Compound	Symmetry	Functional	Largest atomic moment [μB]	Magnetisation [T]	Size of the spin polarisation at Fermi level [%]	Lead of parallel spins over the best other order [meV per magnetic atom]
Mo3CrRh11Pt	Pmm2, #25	DFT-r2SCAN	2.86	0.00	0.00	-16
NbSe	C2/m, #12	r²SCAN+rVV10	0.91	0.00	0.00	-94